Simulation summary

* triclinic Ag₂PbP₂O₇ (silver lead pyrophosphate) (P1̄): r2SCAN mean Bader charge (Ag) 0.71 e, mean Bader charge (Pb) 1.52 e, mean Bader charge (P) 3.85 e, mean Bader charge (O) -1.52 e
* orthorhombic TiCuGa (Cmcm): r2SCAN mean Bader charge (Ti) 1.11 e, mean Bader charge (Cu) -0.55 e, mean Bader charge (Ga) -0.55 e
* triclinic Sc₁₃Sn₂ (P1̄): r2SCAN mean Bader charge (Sc) 0.44 e, mean Bader charge (Sn) -2.42 e
* AuS3O9F3 (P21/c): r²SCAN+rVV10 mean Bader charge (Au) 1.38 e, mean Bader charge (S) 4.04 e, mean Bader charge (O) -1.26 e, mean Bader charge (F) -0.71 e
* monoclinic CuNiSe₄ (C2/m): r2SCAN mean Bader charge (Cu) 0.48 e, mean Bader charge (Ni) 0.49 e, mean Bader charge (Se) -0.24 e
* tetragonal V₂Fe₂Au (P4/mbm): r2SCAN mean Bader charge (V) 0.93 e, mean Bader charge (Fe) -0.49 e, mean Bader charge (Au) -0.89 e
* tetragonal Y₂PtCu₃Ga₄ (P4̄m2): r2SCAN mean Bader charge (Y) 1.75 e, mean Bader charge (Pt) -1.34 e, mean Bader charge (Cu) -0.57 e, mean Bader charge (Ga) -0.11 e
* monoclinic Cs₂Ag₂BaCl₆ (C2/m): r²SCAN+rVV10 mean Bader charge (Cs) 0.88 e, mean Bader charge (Ag) 0.55 e, mean Bader charge (Ba) 1.60 e, mean Bader charge (Cl) -0.74 e
* monoclinic Mg₄MnO₅ (C2/m): r²SCAN+U mean Bader charge (Mg) 1.75 e, mean Bader charge (Mn) 1.46 e, mean Bader charge (O) -1.69 e
* ScRu2Ga (P4/mmm): r2SCAN mean Bader charge (Sc) 1.51 e, mean Bader charge (Ru) -0.94 e, mean Bader charge (Ga) 0.37 e
* monoclinic La₂Pt₆P (C2/m): r2SCAN mean Bader charge (La) 1.66 e, mean Bader charge (Pt) -0.56 e, mean Bader charge (P) 0.04 e
* Lu2Co2Al (Immm): r2SCAN mean Bader charge (Lu) 1.42 e, mean Bader charge (Co) -1.69 e, mean Bader charge (Al) 0.55 e